First-principles data

crystal & space group & system & theory & remark & surface energy [J/m²] \\
\hline
Zn6As3Br2Cl & Pbam & (010) surface plane & r2SCAN+rVV10 & - & 0.25 \\
TiNbMoN3 & R3c & (11-20) surface plane & DFT (r2SCAN) & - & 2.21 \\
K2MoO4 & C2/m & (100) surface & r2SCAN+rVV10 & - & 0.37 \\
Ba24HgHf5O36 & P-1 & (110) surface plane & DFT (r2SCAN) & - & 0.73 \\
TiCr2B4 & Immm & (001) surface plane & DFT (r2SCAN) & - & 2.61 \\
Sc2Co3Al & P63/mmc & (10-10) surface & DFT (r2SCAN) & - & 1.90 \\
Al2CS & C222 & (130) surface plane & DFT (r2SCAN) & may be polar & 1.62 \\
TlAgCdTe2 & Pnma & (001) surface plane & r2SCAN+rVV10 & - & 0.34 \\